compound  symmetry  case  functional  remark  result
Ge(001)-(2×1) with all other surface sites capped by H  -  reaction SiH3Cl(g) → SiH3* + Cl* (dissociative adsorption; SiH3 goes to the Ge atom and Cl to the Sn atom) at the two atoms of one dimer (bare Ge and bare Sn), 2.56 nm² surface cell  transition-state theory on RPBE//r²SCAN+rVV10  r2SCAN+rVV10 missed its lab check on barriers; a lower path may exist  log rate (base 10, s⁻¹ per free site) with the gas at 1 Torr as the initial state, at 300 °C -5.3; log rate (base 10, s⁻¹ per free site) with the gas at 1 Torr as the initial state, at 400 °C -4.1; log rate (base 10, s⁻¹ per free site) with the gas at 1 Torr as the initial state, at 500 °C -3.3
interstitial H near the interface of amorphous Al2O3 on SnO(001)  -  on the a-Al$_{2}$O$_{3}$ side, 4.9 Å from interface 2, bonds: 1 O at charge +1, 2 Al at charge -1  TASK  one site in one model; one charge is only metastable; the same calculation in HSE06 missed its lab check  defect transition level (+1/0) above E$_{V}$ of SnO 1.37 eV
MoO$_{2}$Br$_{2}$* dissociation into MoO$_{2}$Br* and Br* on Si-terminated Mo$_{3}$Si(110) with 14.8 preadsorbed H atoms per nm²  -  surface cell area 1.35 nm²  optB88-vdW//rev-vdW-DF2  the same calculation in rev-vdW-DF2 missed its lab check on clean surfaces' barriers; the layer rearranges into a higher form than its reference, and a lower one may exist; the barrier may be too high, as the path starts above the reactants' lowest state  transition-state energy relative to the adsorbed reactant 1.45 eV
amorphous oxide with a metal composition of In:Ga:Zn = 3:2:1  -  Ga atom (neighbours O at 1.88, 1.89, 1.90, 2.04 and 2.09 Å; nearest metal In at 3.13 Å; 2.39 Å from the defect) at interstitial H (charge +1; as a hydroxyl; nearest metals Zn at 2.3 Å, Ga at 2.4 Å, In at 2.6 Å, Ga at 3.0 Å and In at 3.0 Å)  DFT (r2SCAN)  not checked against measurements; a learned potential made the glass; without the cell's charged background, about 0.2 eV higher per unit of positive charge; with the core hole its sign may differ  initial-state Ga 1s core-level binding energy shift relative to the Ga average in the defect-free film 0.21 eV; defect-induced initial-state shift in the Ga 1s binding energy of the same atom 0.38 eV
clean (111)-oriented copper surface  -  one impact of a neutral 50 eV Ar atom, approach at 55° from perpendicular, extrapolated incoming path passing two first-layer Cu atoms at 1.26 and 0.38 Å, target temperature 0 K, depth increasing inward from the highest host atom  r²SCAN molecular dynamics  one trajectory, not a mean  depth of the projectile at t = 0.8 fs -3.83 Å; depth of the projectile at t = 5 fs -3.46 Å; depth of the projectile at t = 9.2 fs -3.09 Å; depth of the projectile at t = 13.4 fs -2.71 Å; depth of the projectile at t = 17.6 fs -2.34 Å; depth of the projectile at t = 21.8 fs -1.98 Å
Ge(100)-(2×1), with one H on each dimer atom  -  etch step (*Ge)GeH3 + *Ge-H → *Ge + *Ge + GeH4(g) (GeH4 leaving, with a neighbour's H; once the site has reacted with 2 H2), 1.28 nm² cell  HSE06-D3(BJ)//r²SCAN+rVV10  r2SCAN+rVV10 missed its lab check on barriers  activation energy barrier 1.55 eV; largest forward energy span between any two states of the reaction profile, including desorption 1.59 eV
zinc blende GaN with Mg on 25% of the cation sites and Ge on 25% of the cation sites  -  stress-free, one quasi-random Ga24Mg12Ge12N48 cell  DFT-PBEsol  the same calculation in HSE06 missed its lab check  calculated E$_{g}$ (counting any defect levels) 1.09 eV
rutile SnO2  P42/mnm  Mo on Sn's site, charge +1, spin 1/2, about D2h symmetry, nucleus: Sn with 6 O at 2.05 to 2.10 Å, 3.21 Å from the atom with the most spin, mean of 2 alike  hybrid DFT (HSE06)  the isotropic part lacks core polarization  isotropic ¹¹⁹Sn hyperfine coupling constant A$_{iso}$ -889 MHz; axial component b of the tin-119 hyperfine tensor (A∥ = A$_{iso}$ + 2b) -14.9 MHz
chlorine substituting for oxygen in amorphous gallium zinc oxide with Ga:Zn = 1:1  -  on a threefold O site with Ga (1.86, 1.87 Å) and Zn (1.93 Å) neighbors in the defect-free host, Fermi energy at the conduction band edge, with respect to ½Cl$_{2}$ and ½O$_{2}$  HSE06 (relaxed in HSE06)  a learned potential made the glass; not checked against measurements; one site in one model; the ion has left its site, so it's more like an interstitial near a neutral vacancy  E^f (q = -1) 2.45 eV
the reaction Si2H6* → 2 SiH3* on Rh(111) precovered with 2.5 Me-amd per nm²  -  1.57 nm² cell, Me-amd: N,N'-dimethylacetamidinate  r²SCAN+rVV10//rev-vdW-DF2  the same calculation in rev-vdW-DF2 missed its lab check on clean surfaces' barriers; a bond is so stretched that an adsorbate may be little more than its pieces; the path may rise further; only an estimate, as no saddle converged; the slab's lower magnetic state isn't used; further bonds break past the saddle  E$_{a}$,rev (from separately adsorbed products) 5.27 eV
solid Er(C2H12B2N)3(thf) (C2H12B2N has SMILES [BH3-][N+]([BH3-])(C)C)  -  molecular crystal, space group Pca21, 8 formula units per primitive cell, an ordered model of a disordered crystal  r²SCAN+rVV10//rev-vdW-DF2  the same calculation in rev-vdW-DF2 missed its lab check on differences between like compounds  static-lattice sublimation energy 134.7 kJ mol⁻¹; ΔH$_{subl}$ at 298 K (est., static energy less 2RT) 129.7 kJ mol⁻¹
amorphous oxide with a metal composition of In:Ga:Zn = 5:1:3  -  Ga atom (with a share of the trapped electrons; neighbours O at 1.84, 1.92 and 1.98 Å; nearest metal In at 2.86 Å; 1.84 Å from the defect) at an O vacancy holding one H (charge -1; as H on metal; the missing O was bonded to 2 In, 1 Ga and 1 Zn; nearest metals Ga at 1.8 Å, In at 2.1 Å, In at 2.2 Å, Zn at 2.2 Å and In at 3.5 Å)  LAK ΔSCF on r²SCAN geometries  not checked against measurements; a learned potential made the glass; it may ionize in a larger cell; metals trap two of the electrons, and in HSE06 such forms are almost never as stable as charge +1; without the cell's charged background, about 0.2 eV higher per unit of positive charge  gallium 2p core-level binding energy minus its mean value in the film without defects -0.53 eV
cubic GaSb  F-43m, no. 216  stretched along [100], otherwise unconstrained  DFT (r2SCAN)  -  transverse strain perpendicular to the loading direction and to [010] at 15% tensile strain -3.2 %; transverse strain perpendicular to the loading direction and to [010] at 17.5% tensile strain -3.5 %; transverse strain perpendicular to the loading direction and to [010] at 20% tensile strain -3.8 %; transverse strain perpendicular to the loading direction and to [010] at 22.5% tensile strain -4.3 %; transverse strain perpendicular to the loading direction and to [010] at 25% tensile strain -4.8 %; transverse strain perpendicular to the loading direction and to [010] at 27.5% tensile strain -5.2 %
diamond cubic Si  Fd-3m  Bi on Si's site next to interstitial N, charge +1, spin 1/2, about Cs symmetry, nucleus: Si with 3 Si at 2.34 Å and 1 Bi at 2.71 Å, 6.0 Å from the atom with the most spin  PBEsol on HSE06 geometries  sensitive to the k-mesh  spin-up minus spin-down electron count in the atom's Voronoi cell 0.132 electrons
R3m phase of InGaZnO$_{4}$ with lead impurities occupying 6.25% of the indium lattice sites (7.7×10²⁰ per cm³)  -  gallium and zinc occupying different crystal layers, neutral dopant superlattice, r2SCAN cell parameters of the undoped host, SOC excluded  TASK on r²SCAN geometries  not checked against measurements  calculated average majority-spin Pb s-level energy in the gap above the valence-band edge 1.54 eV; calculated lower edge of the majority-spin Pb s in-gap level relative to the valence band maximum 1.41 eV; calculated top of the majority-spin Pb s impurity band in the band gap, measured from the valence band maximum 1.56 eV; occupation of the majority-spin Pb s level in the band gap 100 %; percentage of the majority-spin Pb s in-gap level residing on the Pb atom 36 %
reaction HF* → F* + H* on Al/Cu-terminated η2-CuAl(001) (axes b < c < a)  -  -  harmonic transition-state theory on optB88-vdW//rev-vdW-DF2  the same calculation in rev-vdW-DF2 missed its lab check on barriers  log10 k$_{fwd}$ (s⁻¹) at 200 °C 13.0; log10 k$_{fwd}$ (s⁻¹) at 300 °C 13.1; log10 k$_{fwd}$ (s⁻¹) at 400 °C 13.1; lg(k$_{rev}$/s⁻¹) at 300 °C, site-normalised, unit coverages -4.0; log10 of the probability of reaction per surface impingement from the gas at 300 °C 0.0
hydrolytic cleavage of the silicon–oxygen bond of the SiO$_{2}$ model compound SiF$_{3}$-OSiH$_{3}$ by H2O in an aqueous medium  -  in neat water with 2 additional explicit waters, associative route  ωB97M-V/SMD//B3LYP-D4  this method missed its lab check; no saddle was found, so a constrained structure stands in for it  Gibbs free energy of the first transition state (Si-O bond formation) relative to the separated reactants at 25 °C 22.1 kJ mol⁻¹
orthorhombic HfO$_{2}$  Pca2$_{1}$, no. 29  $\mathrm{Fe_{Hf}}$  hybrid DFT (HSE06)  less sure for a partly filled d or f shell; the host's gap may be too narrow; this method missed its lab check  (0/−1) acceptor level above the valence band 0.83 eV; (0/−1) acceptor level below the conduction band 5.27 eV; (−1/−2) double acceptor level above the valence band 3.44 eV; (−1/−2) double acceptor level below the conduction band 2.65 eV
bare (110)-oriented tungsten surface  -  C atom (bonded to H, 2 C and Ru; C-C 1.44 to 1.47 Å, C-Ru 2.24 Å) of intact adsorbed (benzene)(1,3-cyclohexadiene)ruthenium, adsorbed at a surface density of 0.88 × 10¹⁴ per cm²  r²SCAN ΔSCF on r²SCAN+rVV10 geometries  not checked against measurements; partly dissociated, with a bond stretched by over 18%  core-level C 1s binding-energy shift (relative to C bonded to H, 2 C and Ru in gaseous Ru(C6H6)(chd), 1.42, 1.43 and 2.13 Å from its heavy neighbours, after adding the adsorbate-free surface's work function) -0.44 eV; initial-state part of the C 1s shift (relative to C bonded to H, 2 C and Ru in gaseous Ru(C6H6)(chd), 1.42, 1.43 and 2.13 Å from its heavy neighbours, after adding the adsorbate-free surface's work function) 1.88 eV; final-state (screening) part of the C 1s shift (relative to C bonded to H, 2 C and Ru in gaseous Ru(C6H6)(chd), 1.42, 1.43 and 2.13 Å from its heavy neighbours, after adding the adsorbate-free surface's work function) -2.32 eV
LaCl3(10-10)  -  reaction La* + Cl* + Hacnac(g) → La(acnac)* + HCl(g) (acnac = 4-iminopent-2-en-2-olate) at a top La atom (originally bonded to 8 Cl), 1.96 nm² cell  RPBE//r²SCAN+rVV10  not checked against measurements  reaction energy of ligand uptake 0.67 eV
a Ga dangling bond (backed by three N) with added SH near the interface of SiO2 on the polar faces of GaN  -  0.7 Å into the GaN from interface 1, the Ga face, (0001), of GaN against SiO2  DFT (r2SCAN)  one site in one model; the site was built around H, so may be tight; a lower structure may be missing; the passivant also bonds to other atoms; its depth differs with its charge; not checked against measurements  free-radical SH binding energy (positive for binding), total charge 0 unchanged 3.15 eV; energy released on binding a free SH radical, Fermi level at the middle of the GaN band gap 2.02 eV; binding energy (bound if positive) w.r.t. the free SH radical, n-type limit with E$_{F}$ at the CBM of GaN 3.15 eV
S-substituted amorphous Al$_{2}$O$_{3}$ (7.2 O/nm² replaced, initially bare surface)  -  reaction O(surface) + 1/2 S2(g) → S(surface) + 1/2 O2(g), 1.11 nm² surface cell  HSE06//r²SCAN+rVV10  not checked against measurements; a rebuilt layer, which a real surface needn't reach; one patch of a glass that a learned potential made  cumulative average reaction energy up to this coverage, starting from zero 2.25 eV
Pca2_1 ZrO$_{2}$ (100) slab in vacuum (6 cation layers)  -  polar axis [001], HCl-covered surfaces (2 HCl/26 Å² each)  r²SCAN on r²SCAN+rVV10 geometries  not checked against measurements; the bare film is only metastable  [E(slab + n HCl) − E(bare slab) − n E(HCl)]/n -1.265 eV
Ni at the bcc Mo Σ5(001) twist boundary  -  sitting substitutionally on Mo positions, solute excess counted as 1.01 solute atoms per nm²  PBEsol + Landauer transport  the same calculation in r2SCAN missed its lab check on pure metals' clean boundaries; may not be converged  added area-specific resistance vs. the undoped boundary -0.020 fΩ m²; specific resistance (resistance × area) 1.05 fΩ m²; ⟨R⟩, average electron reflection probability 57.2 %; specific Landauer conductance (per unit area) 0.5443 ×10¹⁵ S/m²